{"compound": "NiPdSi", "space_group": "P-62m", "system": "(10-10) surface, ending in Pd over Si", "method": "DFT-r2SCAN", "E_vac − E_F [eV]": 4.74}
{"compound": "C54 RuAl2", "system": "(0 1 0) slab, outermost layer Al, subsurface Ru, from the bulk band edges", "method": "DFT-HSE06", "ionization potential [eV]": 4.46}
{"compound": "tetragonal La2MgNi2", "space_group": "P4/mbm, #127", "system": "(1 1 0) slab, outermost layer 2 Mg, subsurface La and, on the other side, outermost layer La, subsurface Ni", "method": "DFT-r2SCAN", "average surface formation energy [J m⁻²]": 1.02, "half the trace of the mean surface stress tensor (tensile positive) [N/m]": 0.5}
{"compound": "monoclinic YAl7N8", "space_group": "Cm, #8", "system": "Al on the Y site (Al_Y), optimal growth conditions for forming the defect", "method": "r2SCAN with HSE06 band edges", "remark": "Its formation energy is below zero at every Fermi level, so either the crystal takes up this defect in bulk, or a competing phase that would limit it isn't listed", "defect formation enthalpy with the Fermi energy at midgap [eV]": -2.54}